DFT results

SnSe in No. 131, same cell size and shape as PtSe | DFT-LDA | mean Fermi velocity ⟨v_F⟩: 6.712 10⁵ m/s
YGa3 in No. 221 | r²SCAN (remark: doubtful) | mean Fermi velocity ⟨v_F⟩: 8.005 10⁵ m/s